First-principles data

InMn (space group P4/mmm, tetragonal) / r²SCAN / net magnetic moment μ: 1.90 μB per atom
La2CoCuO6 (space group R-3), (11-20) surface, 10.9 Å film / BEEF-vdW / vacuum work function: 5.57 eV
As$_3$Ga$_3$InP (space group Pmm2, orthorhombic), lead dopant on a gallium site (next to 3 As and 1 P), 1 out of 12 / HSE06 / substitution energy: 2.12 eV
B$_4$CO$_4$, (110)-oriented film, ~12 Å thick, indexed on the ordered crystal's axes, outermost O replaced by Se / MVS / VBM depth below vacuum: 5.87 eV
Ag$_2$HgSSnTe$_3$ (space group Cm, monoclinic), indium dopant on a mercury site, 1 out of 4 / HSE06 / calculated largest energy gap near the Fermi level: 0.202 eV / calculated E$_{LUMO}$ − E$_{HOMO}$: 0.000 eV
Pb$_6$S$_5$Te (space group P$\bar{3}$m1, trigonal), neutral lead vacancy (site 2 of 3), periodic cell with 36 atoms / r²SCAN / average displacement of first-nearest-neighbor atoms away from the defect site: 0.158 angstrom / largest displacement magnitude among host-lattice atoms: 0.167 angstrom
Pd2AuCuSn4 (space group P-3m1), (10-10) surface, 10.7 Å film / HSEsol / calculated electronic band gap: 0.00 eV
AgPd$_2$Ti$_2$ (space group P4/mbm, tetragonal), (100) slab, 14.8 Å thick film / HSE06 / calculated electronic band gap: 0.00 eV
CoY$_3$ (space group Pnma, orthorhombic), (100) slab, 6.9 Å thick film / MS1 / vacuum work function: 2.49 eV
Cd$_3$Mg$_3$S$_4$Te$_2$ (space group Pm, monoclinic), neutral cadmium-on-magnesium antisite (site 1 of 3), periodic cell with 48 atoms / HSE06 / calculated largest energy gap near the Fermi level: 1.801 eV / calculated E$_{LUMO}$ − E$_{HOMO}$: 1.801 eV
S$_2$Sb (space group C2/m, monoclinic), tellurium dopant on an antimony site (site 2 of 2), 1 out of 12 / optB88-vdW (remark: doubtful: it includes the strain energy of another functional's geometry) / substitution energy: 1.73 eV
MnPd4Al5 (space group P4/mmm), (101) surface, 11.8 Å film / HSE06 / calculated electronic band gap: 0.00 eV